Calculated properties

Formula & Space group & Method & Remark & Magnetization M [μB/atom] \\
\hline
Na2Cd2OTe2 & I4/mmm, no. 139 & DFT (r2SCAN) & - & 0.0 \\
Nb3NiSi2 & Cmcm & DFT (r2SCAN) & - & 0.0 \\
GeSbAsSe5 & P2_1/c, no. 14 & r²SCAN+rVV10 & - & 0.0 \\
KSrGeNbO6 & P63/mmc & DFT (r2SCAN) & - & 0.0 \\
Nb2PdSn2 & Pnma & DFT (r2SCAN) & the magnetic order is undecided & 0.1 \\
Ni3GaP3 & Pmn2_1, no. 31 & r²SCAN+rVV10 & - & 0.0 \\
Ta3W & P4/mmm, no. 123 & DFT (r2SCAN) & - & 0.0 \\
CaPd2O2(SeO4) & P2_1/m, no. 11 & DFT (r2SCAN) & - & 0.0 \\
KFeSeS & Cc, no. 9 & r²SCAN+rVV10 & - & 0.0 \\
Sc2Re & Cmcm & DFT (r2SCAN) & the magnetic order is undecided & 0.0 \\
KClF4 & I4/mcm, no. 140 & DFT (r2SCAN) & - & 0.0 \\
Bi2O3 & P3_221, no. 154 & DFT (r2SCAN) & - & 0.0 \\